DFT results

Bi3F6N (Pbcm, #57), compare: mixture; PBEsol against the same mixture; energy in PBEsol above the mixture of its competing phases: 103 meV per atom